EuCdO2H2Cl2 (P3m1); r2SCAN; interband ε2 (3 eV): 0.17; interband ε2 (5 eV): 0.84
C14H19BF2O3 (P-1); r2SCAN+rVV10; nearest neighbours (C–H): 1.09 Å; nearest neighbours (C–O): 1.29 Å; nearest neighbours (B–F): 1.37 Å; nearest neighbours (C–C): 1.38 Å
MnCoMgF6 (P-31c); r2SCAN+U shifted to the HSE06 gap; refractive index at long wavelengths: 1.48; electronic permittivity: 2.18; refractive index at 589 nm: 1.49; birefringence at long wavelengths: 0.020; birefringence at 589 nm: 0.021; Abbe number: 77
Zr4GeSb (P4/mcc); r2SCAN; resistivity times mean free path along worst axis: 59.1 ×10⁻¹⁶ Ω m²
Y2PdAuGa4 (Amm2); r2SCAN; shear modulus: 60.5 GPa; Young's modulus: 152 GPa; Poisson ratio: 0.26; density: 8.47 g/cm³; hydrostatic bulk modulus: 104 GPa; universal anisotropy index: 0.32
KVO2(SeO4)·H2O (P21/c); r2SCAN + spin-orbit coupling; valence spin splitting: 0.00 meV; valence spin splitting coefficient α: 0.00 eV Å; conduction spin splitting: 0.00 meV; conduction spin splitting coefficient α: 0.00 eV Å
GaInAuCa (Cmc21); r2SCAN; plasma frequency: 4.43 eV; rms Fermi velocity: 7.85 ×10⁵ m/s; resistivity times mean free path: 21.1 ×10⁻¹⁶ Ω m²; lowest plasma frequency: 3.70 eV; highest plasma frequency: 5.13 eV; resistivity times mean free path along best axis: 15.7 ×10⁻¹⁶ Ω m²
CuBa2SbO6 (I4/mmm); r2SCAN; net magnetic moment: 0.00 μB/atom
Pt7Ni2 (P-31m); r2SCAN; electrons per atom (filled shells, Ni 3d): 8.6; band centre from the Fermi level (filled shells, Ni 3d): -2.68 eV; electrons per atom (filled shells, Pt 5d): 9.0; band centre from the Fermi level (filled shells, Pt 5d): -3.55 eV
Ni2GdGeSi (I4mm); r2SCAN; computed band gap: 0.00 eV
C18H14CuN8O8S2 (P-1); r2SCAN+rVV10; field gradient Vzz (Cu): -9.26 ×10²¹ V/m²; field gradient's asymmetry (Cu): 0.39; quadrupole coupling size (Cu): 49.3 MHz; highest NQR line (Cu): 25.3 MHz; field gradient Vzz (S): 18.4 ×10²¹ V/m²; field gradient's asymmetry (S): 0.71
Co4Ca2Ge3P (P4mm); r2SCAN; electrons per atom (filled shells, Co 3d): 8.0; band centre from the Fermi level (filled shells, Co 3d): -1.86 eV; electrons per atom (filled shells, Ge 4s): 1.5; band centre from the Fermi level (filled shells, Ge 4s): -9.20 eV; electrons per atom (filled shells, Ge 4p): 3.3; band centre from the Fermi level (filled shells, Ge 4p): -3.44 eV